Simulation summary

| crystal | symmetry | case | method | result |
|---|---|---|---|---|
| rubidium aluminum tungstate (RbAlW₂O₈) | P1̄ | - | PBE0 | volume 14.8 Å³ per atom |
| NH4NiBr3 | I4/mcm | - | DFT (r2SCAN) | volume 15.0 Å³ per atom |
| intermetallic NaTl₂Bi | F4̄3m | - | DFT (r2SCAN) | formation energy -0.18 eV per atom |
| BaH2BO3(OH) | P21 | - | r²SCAN+rVV10 | volume 9.4 Å³ per atom |
| lanthanum uranium carbide (La₂UC₂) | P3̄m1 | - | r²SCAN+rVV10 | volume 21.9 Å³ per atom |
| CaCu2S2 | Pnnm | - | r²SCAN+rVV10 | magnetic moment 0.00 μB per atom |
| intermetallic TaCo | P4/mmm | spin-restricted | DFT (r2SCAN) | density 14.40 g/cm³; cohesive energy 6.32 eV/atom; states at Fermi level 0.894 per eV per atom |
| Ru₄B₅P | P6̄m2 | - | DFT (r2SCAN) | magnetic moment 0.00 μB per atom |
| ThSn2O6 | P-31m | - | r²SCANh | computed least direct gap 5.12 eV; density 7.56 g/cm³; energy above competing phases 78 meV/atom |
| zinc thorium tin bromide (ZnThSnBr₈) | I4̄ | - | optB86b-vdW | computed band gap 2.84 eV |
| lutetium tin tantalum oxide (LuSnTaO₆) | P2₁/c | - | DFT (r2SCAN) | formation energy -2.93 eV per atom |
| VPdP8 | P-31c | - | DFT (r2SCAN) | formation energy -0.32 eV per atom |